{"compound": "BiGaAu2", "space_group": "R-3m", "method": "DFT-r2SCAN", "Bi 6s orbital occupancy per atom": 1.9, "occupied Bi 6s band center relative to the Fermi level [eV]": -10.90, "Bi 6p orbital occupancy per atom": 3.1, "occupied Bi 6p band center relative to the Fermi level [eV]": -3.17}